Computed values

compound, space group, functional, remark, magnetic moment [μ_B/atom]
CaCrLaO4, "Aem2, no. 39", PBE, -, 0.0
(Se8)(SI2)2, P1, r2SCAN+rVV10, -, 0.0
TlFeS2, C2/m, r2SCAN, -, 0.0
Be2IrMn, "Fm-3m, no. 225", r2SCAN, -, 0.0
PdRbSn3, "P63/mmc, no. 194", r2SCAN+rVV10, -, 0.0
TaW2Co3P3, Amm2, PBE, -, 0.0
Mg5PbBi2, P-3m1, r2SCAN, -, 0.0
CsLuMnTe3, "Cmcm, no. 63", r2SCAN, -, 0.0
Ba2MgO6Po, "Fm-3m, no. 225", r2SCAN, -, 0.0
F6KNi2, "Fm-3m, no. 225", r2SCAN+U, -, 0.3
MoO6Rh2, "P2, no. 3", r2SCAN, -, 0.0
CsF4Mo, "Pmna, no. 53", PBE, -, 0.0
BaMg2O7Si2, "C2/c, no. 15", HSE06, -, 0.0
Mg3Te4Tl2, "P42/nnm, no. 134", r2SCAN+rVV10, -, 0.0
MgPd4Rh5V2, "Pmm2, no. 25", r2SCAN, -, 0.0
Sr3CaCu2, Pm, r2SCAN, -, 0.0
SiH4, I-43m, PBE, -, 0.0
FeLiO4Si, "I-4, no. 82", r2SCAN+U, -, 0.0
RbGd3O4F2, P21/m, r2SCAN+rVV10, the magnetic order is undecided, 0.0
BaOS2Si, "P212121, no. 19", PBE, -, 0.0
CsNaRbSb, "P-3m1, no. 164", HSEsol, -, 0.0
F6MnSr, "Fm-3m, no. 225", r2SCAN+U, -, 0.0
BaCl2·2H2O, P4/nmm, r2SCAN, -, 0.0
LuRu3Ge2, P6/mmm, r2SCAN, -, 0.2